DFT results

DFT (r2SCAN) run on BaIrZn4 (space group Cmcm) finished: enthalpy of formation = -0.27 eV atom⁻¹
r2SCAN+rVV10 run on Bi2CdSe4 (space group C2/m) finished: enthalpy of formation = -0.52 eV atom⁻¹
DFT-PBE run on ThIrAs (space group P63mc) finished: enthalpy of formation = -1.07 eV atom⁻¹
r2SCAN+U run on CsCoO2 (space group I-42d) finished: enthalpy of formation = -1.37 eV atom⁻¹
DFT (r2SCAN) run on MgSc2Se4 (space group Imma) finished: enthalpy of formation = -1.80 eV atom⁻¹
vdW-DF3-opt2 run on BiCdO2Br (space group P21/m) finished: enthalpy of formation = -1.22 eV atom⁻¹
r2SCAN+U run on Al3V3O8 (space group R-3m) finished: enthalpy of formation = -2.89 eV atom⁻¹
DFT (r2SCAN) run on MgPtSn2 (space group Fm-3m) finished: enthalpy of formation = -0.09 eV atom⁻¹
DFT (r2SCAN) run on LaOsSbO (space group P4/nmm) finished: enthalpy of formation = -1.67 eV atom⁻¹
DFT (r2SCAN) run on ErPd2Pb (space group Fm-3m) finished: enthalpy of formation = -0.76 eV atom⁻¹
DFT-PBE run on Cs6Mo2O9 (space group Fm-3m), no spin finished: enthalpy of formation = -1.94 eV atom⁻¹
DFT-PBE run on LaGaSb2 (space group C2221) finished: enthalpy of formation = -0.70 eV atom⁻¹
DFT-PBE run on Mn2Hf3O8 (space group R-3m) finished: enthalpy of formation = -2.67 eV atom⁻¹
DFT-PBE run on Eu7O7Br4 (space group R3m) finished: enthalpy of formation = -2.71 eV atom⁻¹
DFT (r2SCAN) run on KReCl4 (space group P4/mmm) finished: enthalpy of formation = -1.34 eV atom⁻¹
DFT-PBE run on Ta5RuB4 (space group Pmmn) finished: enthalpy of formation = -0.70 eV atom⁻¹
DFT (r2SCAN) run on Mn2FeSn2 (space group C2/m) finished: enthalpy of formation = 0.01 eV atom⁻¹
DFT-PBE run on KCdSb (space group Pnma) finished: enthalpy of formation = -0.41 eV atom⁻¹
DFT-PBE run on La2ReO5 (space group I4/m) finished: enthalpy of formation = -2.82 eV atom⁻¹
DFT (r2SCAN) run on RhO2H (space group C2/m) finished: enthalpy of formation = -0.97 eV atom⁻¹
DFT (r2SCAN) run on SrPtAl2As (space group I4mm) finished: enthalpy of formation = -0.99 eV atom⁻¹
r2SCAN+U run on AgCrF4 (space group P21/c) finished: enthalpy of formation = -2.43 eV atom⁻¹
DFT (r2SCAN) run on Cs2Rb5CuF9 (space group C2/m) finished: enthalpy of formation = -2.68 eV atom⁻¹
DFT (r2SCAN) run on Li5Mn3P4 (space group I-42m) finished: enthalpy of formation = -0.74 eV atom⁻¹
DFT (r2SCAN) run on TbCr2Si2 (space group I4/mmm) finished: enthalpy of formation = -0.58 eV atom⁻¹
DFT (r2SCAN) run on Cs2YbCl4 (space group I4/mmm) finished: enthalpy of formation = -2.47 eV atom⁻¹
DFT (r2SCAN) run on GdTaNb3C5 (space group R3m) finished: enthalpy of formation = -0.59 eV atom⁻¹
DFT-PBE run on VReB2 (space group Amm2) finished: enthalpy of formation = -0.57 eV atom⁻¹
r2SCAN+U run on KMn4NCl6 (space group F-43m) finished: enthalpy of formation = -1.42 eV atom⁻¹
r2SCAN+rVV10 run on AgCuF6 (space group R-3) finished: enthalpy of formation = -1.40 eV atom⁻¹
r2SCAN+D3 run on Mg(ClO4)2·6H2O (space group Pmn21) finished: enthalpy of formation = -0.91 eV atom⁻¹; vs experiment: formation enthalpy = -2446 kJ/mol for Mg(ClO4)2(H2O)6 (298 K)
r2SCAN+rVV10 run on KNaThF6 (space group P-3) finished: enthalpy of formation = -3.90 eV atom⁻¹